* Si(001) with an overlayer of SiO₂, added P atom (bonded to 4 Si at 2.33 to 2.36 Å; 3.7 Å into the Si from the interface) at P on Si's site with added H (charge +2; 2.7 Å into the Si from the interface) in a stack: PBEsol ΔSCF on HSE06 geometries (remark: atoms' shifts narrowly missed their lab check; one small model of the interface) core-level P 2p3/2 binding energy (from the valence band maximum of Si, calibrated to one measured line) 130.64 eV
* SiO₂/Si₃N₄, added P atom (bonded to 3 N at 1.70 to 1.76 Å; 2.1 Å into the amorphous Si3N4 from the interface) at a Si dangling bond (backed by three N) with P in place of the Si (charge 0; 2.1 Å into the amorphous Si3N4 from the interface) in a stack: HSE06 ΔSCF (remark: atoms' shifts narrowly missed their lab check; one small model of the interface) core-level P 2p3/2 binding energy (from the valence band maximum of amorphous Si3N4, calibrated to one measured line) 130.20 eV